- pristine C54 TiSi2(001), C atom (bonded to 3 F and C) of intact adsorbed CF3COOH, θ = 0.64 nm⁻²: RPBE ΔSCF on r2SCAN+rVV10 geometries (remark: its lab check passed, but had no case like this; the thin slab distorts; the surface is metastable, as it has a lower form) core-level C 1s binding energy (from the Fermi level, calibrated to one measured line) 292.18 eV
- OH-terminated amorphous HfO2 (6.7 OH nm⁻²), reaction Hf(NMe2)4 → HfC8H24N4(H)* (in which the surface's O-H bond parts, with what it took from the surface in brackets; Hf(NMe2)4 = tetrakis(dimethylamido)hafnium) at a full inhibitor layer of chlorotrimethylsilane (bound by SiMe3Cl + H* → SiC3H9* + HCl; 2.5 per nm²), surface cell area 1.19 nm², p = 10 Pa: transition-state theory on rev-vdW-DF2//r2SCAN+rVV10 (remark: not checked against measurements; a product has no bond to the surface, and might desorb; one patch of a glass that a learned potential made; the product can fall back, so it assumes a further step that takes 1 s; with estimated vibrations) log10 of the net rate per site in s⁻¹, ignoring competing reactions (150 °C) -16.9, log10 of the net rate per site in s⁻¹, ignoring competing reactions (250 °C) -17.7, log10 of the net rate per site in s⁻¹, ignoring competing reactions (350 °C) -18.2
- NH2 adsorbed on Rh(111) precovered with 1.3 acac per nm², 1.57 nm² cell, acac: acetylacetonate: rev-vdW-DF2 shortest bond from adsorbate N to surface Rh 2.06 Å, longest N-H bond length within the adsorbate 1.03 Å
- gas-phase dipolar dissociation e⁻ + YO → Y⁺ + O⁻ + e⁻: r2SCAN-D4//ωB97X-D3(BJ) (remark: not checked against measurements; a ground state's spin is unsure) thermochemical threshold energy at 0 K 12.04 eV
- bare (101) surface of anatase TiO2, ordered monolayer of the sulfonic acid C8H18O3S (R-SO3H → RSO3* + H*, R = octyl, H* on a surface anion), coverage 3.45 molecules nm⁻², 2 per surface cell: rev-vdW-DF2 (remark: this kind of calculation missed its lab check; such tilts were far too large) mean tilt of the tails from the surface normal 50.5 degrees
- C impurity at the (11-23) symmetric tilt boundary with [1-100] tilt axis in hexagonal close-packed Ru, one solute per 0.83 nm² of boundary area: DFT-PBEsol (remark: the same calculation in r2SCAN missed its lab check) segregation energy from an interstitial site in bulk Ru (negative if bound) (most stable site) -1.27 eV
- H interstitial in low-density amorphous InGaZnO4 (5.53 g/cm³), N = 168 atoms, sample 6: HISS + transition-state theory with r2SCAN prefactors (remark: a learned potential made the glass; the activation energy is too high, to judge by measurements) activation energy of the defect's diffusivity (charge +1, 100 to 400 °C) 1.32 eV, log10 of the diffusivity's Arrhenius prefactor in cm²/s (charge +1, 100 to 400 °C) -2.8
- gas-phase electron-impact dissociative ionization e + CuHF → CuF⁺ + H + 2e: ωB97M-V//ωB97X-D3(BJ) (remark: not checked against measurements) thermochemical threshold energy at 0 K 12.25 eV
- isolated system of one neutral fluorine atom and one neutral iron atom, lowest state found, E_int/V_nn, with V_nn the nuclear repulsion energy: scalar-relativistic r2SCAN (remark: not checked against measurements) screening function (0.125 Å apart) 0.420, screening function (0.15 Å apart) 0.364, screening function (0.2 Å apart) 0.276, screening function (0.25 Å apart) 0.214, screening function (0.3 Å apart) 0.171, screening function (0.35 Å apart) 0.140
- isolated system of one neutral germanium atom and one neutral bismuth atom, lowest electronic state identified: scalar-relativistic r2SCAN highest occupied orbital energy (0.8 Å apart) -2.17 eV, highest occupied orbital energy (0.9 Å apart) -2.25 eV, highest occupied orbital energy (1 Å apart) -2.57 eV, highest occupied orbital energy (1.1 Å apart) -3.01 eV, highest occupied orbital energy (1.2 Å apart) -3.48 eV, highest occupied orbital energy (1.3 Å apart) -3.94 eV
- disilicon dinitride oxide (Cmc21, no. 36), La(Si): G₀W₀@r2SCAN + r2SCAN relaxation energies (remark: less sure for a partly filled d or f shell; an unsure finite-size correction; a charge may not be stable; the host's gap may be too narrow; not converged with the cell's size; not checked against measurements) transition level above valence band (-2/-3) 6.82 eV
- isolated system of one neutral nitrogen atom and one neutral cobalt atom, lowest state found, head-on (180° c.m. scattering), c.m. energies: scalar-relativistic r2SCAN (remark: not checked against measurements) distance of closest approach (at 1000 eV) 0.3599 Å, distance of closest approach (at 3000 eV) 0.2235 Å
- C2H2(ads) on NiSi2(111) with Si termination: optB88-vdW//rev-vdW-DF2 (remark: the same calculation in rev-vdW-DF2 missed its lab check) adsorption energy (negative if bound) -1.86 eV, formation energy (against CH4(g) and H2(g)) 2.57 eV
- tetragonal germania, Al(Ge), under the most favourable growth conditions for the dopant, Δμ_Al = -6.67 eV and Δμ_Ge = -3.25 eV relative to the elemental phases: r2SCAN with HSE06 band edges + a polaron self-interaction correction (remark: not checked against measurements) formation energy with Fermi level at valence band top (charge 0) 1.61 eV
- reaction of Al(N(CH3)2)3* with TaI5* to form Al(N(CH3)2)3I* and TaI4* on Al-terminated Al3Ta(110): harmonic transition-state theory on RPBE//rev-vdW-DF2 log10 of the forward rate constant in s⁻¹ (200 °C, per site at unit coverages) -0.7, log10 of the forward rate constant in s⁻¹ (300 °C, per site at unit coverages) 1.7, log10 of the forward rate constant in s⁻¹ (400 °C, per site at unit coverages) 3.4, log10 of the backward rate constant in s⁻¹ (300 °C, per site at unit coverages) -1.9
- InAs (F-43m) with Cd on 1.56% of the In sites (2.8×10²⁰ cm⁻³), periodic array of neutral dopants, at the undoped r2SCAN+rVV10 lattice, no spin-orbit coupling: TASK on r2SCAN geometries (remark: not checked against measurements) Fermi level below the valence band edge 0.116 eV, Fermi level below the conduction band edge 0.760 eV
- grain-boundary Mn in fcc Cu (Σ13 symmetric tilt, plane (510), axis [001]), replacing Cu, 1.02 solute atoms per nm²: DFT-r2SCAN shortest Mn-Cu distance 2.64 Å, Bader charge of the Mn solute 0.83 e, expansion normal to the boundary, relative to the clean one 0.02 Å, magnetic moment of the Mn solute 4.24 μB
- an isolated pair of neutral Ba and Ir atoms, lowest electronic state found, relative to the separate atoms: scalar-relativistic r2SCAN (remark: not checked against measurements; lacks spin-orbit coupling, which matters here) interaction energy (2 Å apart) -2.785 eV, interaction energy (2.2 Å apart) -3.878 eV
- amorphous indium gallium zinc oxide with an atomic ratio of In:Ga:Zn = 10:1:1, 11 O atoms (those within 4 Å of the defect) at an O vacancy (charge +2; the missing O was bonded to 3 In and 1 Zn; nearest metals In at 2.5 Å, In at 2.5 Å, In at 2.6 Å, Zn at 2.7 Å and In at 3.3 Å): DFT-r2SCAN (remark: not checked against measurements; a learned potential made the glass; without the cell's charged background, about 0.2 eV higher per unit of positive charge) mean initial-state O 1s binding-energy shift (relative to the same atoms without the defect) 0.11 eV
- CoCp2 adsorbed on bare Mo(110), undissociated, 0.89 molecules/nm²: rev-vdW-DF2 (remark: the same calculation in r2SCAN+rVV10 missed its lab check; partly dissociated, with a bond stretched by over 18%) adsorption energy (negative if bound) -3.42 eV
- gaseous MoH(N(SiH3)2)(CO)5: ωB97X-D3(BJ) dipole moment 2.38 D
- the reaction Ru(acac)3(g) + 6 Al(C2H5)3(g) → RuAl6(s) + 3 CH3CHCHC(CH3)O(g) + 27/2 C2H4(g) + 9/2 C2H6(g) + 3 H2O(g), acac: acetylacetonate: RPBE//rev-vdW-DF2 (remark: this method missed its lab check, putting depositions too far uphill) electronic reaction energy 2.39 eV, reaction free energy with each gas at 1 bar (200 °C) -9.60 eV, reaction free energy with each gas at 1 bar (300 °C) -11.91 eV, reaction free energy with each gas at 1 bar (400 °C) -14.18 eV
- dissociation step *Ir(CO)3 → *Ir(CO)2 + *CO on the (111) facet of Ir: harmonic transition-state theory on optB88-vdW//rev-vdW-DF2 (remark: the same calculation in rev-vdW-DF2 missed its lab check on barriers) log10 of the forward rate constant in s⁻¹ (200 °C) 12.4, log10 of the forward rate constant in s⁻¹ (300 °C) 12.5, log10 of the forward rate constant in s⁻¹ (400 °C) 12.6, log10 of the backward rate constant in s⁻¹ (300 °C, per site at unit coverages) 9.4
- O vacancy near the interface of the (001) face of monoclinic HfO2 on amorphous SiO2, 3.4 Å into the monoclinic HfO2 from interface 1, at a site bonded to 3 Hf, Fermi level at the VBM of monoclinic HfO2, against O2 molecules: DFT-HSE06 (remark: one site in one model; the defect moves or rebonds away from this site; not checked against measurements) formation energy (charge +2) -2.37 eV